DFT results

Crystal	Case	Theory	Remark	Desorption energy [eV]
otherwise H-terminated InN(000-1)	reaction CH3* → CH3(g) (desorption of a radical) at a surface N atom, H-covered to 0.75 monolayer, next to an H-covered N, 1.30 nm² periodic surface cell	HSE06-D3(BJ)//r²SCAN+rVV10	not checked against measurements	3.80
H-covered AlN(000-1)	reaction H* → H(g) (desorption of a radical) at a surface N atom, H on three top atoms in four, 1.00 nm² cell	r²SCAN+rVV10	not checked against measurements	4.73
3C-SiC(001)-2×1 with the rest of the surface covered by H	reaction CH3* → CH3(g) (desorption of a radical) at a surface Si atom, Si-H at a neighbouring site, 1.52 nm² periodic surface cell	r²SCAN+rVV10	not checked against measurements	3.41